Simulation summary

- YZnAl2 (#63): r²SCAN average volume per atom 19.1 Å3/atom
- Na5Pu3O12 (P-62m): r2SCAN+U nearest-neighbour bond length d(Pu–O) 1.86 angstrom, nearest-neighbour bond length d(Na–O) 2.32 angstrom
- Sc4Co2Ir (R-3m): r²SCAN worst-axis ρ_0λ 38.1 ×10⁻¹⁶ Ω m²
- Ca3Pd5Zn2 (#127): r²SCAN width of the hyperbolic region 0.00 eV, absorptive part ε_2 of the interband dielectric function averaged from 800 to 2500 nm 31
- PtCuZn3 (C2/c): r²SCAN width of the hyperbolic region 0.00 eV, absorptive part ε_2 of the interband dielectric function averaged from 800 to 2500 nm 39
- Ti3VSe8 (#166): r2SCAN+rVV10 formation energy -1.17 eV atom⁻¹
- C12H15ClN2OS (#2): r2SCAN+rVV10 number of electrons in occupied 2p states per C atom 2.8, occupied C 2p band centre relative to the VBM -5.38 eV, number of electrons in occupied 1s states per H atom 0.7, occupied H 1s band centre relative to the VBM -5.69 eV, number of electrons in occupied 2p states per O atom 4.7, occupied O 2p band centre relative to the VBM -3.98 eV
- Rb3Am(PO4)2 (#164): r²SCAN density-of-states mass of conduction electrons 16 m_e, effective density of states at the conduction band edge at 300 K 1.6e+21 cm⁻³, energy offset of the next same-spin conduction band 2.55 eV, effective hole mass 29 m_e, valence band DOS mass 18 m_e, 300 K effective density of valence-band states N_V 2e+21 cm⁻³